the reaction CHOH* → COH* + H* on Ir(211) | RPBE//rev-vdW-DF2 | activation energy (Ea) relative to the adsorbed reactant state: 0.39 eV